InGaZnO₄ with an amorphous structure, Ga atom (bonded to 4 O; 2.66 Å from the defect) at interstitial H (charge -1; as a hydroxyl; nearest metals Ga at 2.2 Å, Zn at 2.3 Å, Ga at 2.7 Å, Ga at 2.7 Å and In at 3.0 Å); r2SCAN meta-GGA (remark: not checked against measurements; a learned potential made the glass; metals trap two of the electrons, and in HSE06 such forms are almost never as stable as charge +1; without the cell's charged background, about 0.2 eV higher per unit of positive charge; with the core hole its sign may differ); Ga 1s binding energy shift without final-state effects, relative to the Ga average in the defect-free film: 0.18 eV; Ga 1s binding energy shift in the initial-state approximation, relative to the same atom without the defect: -0.03 eV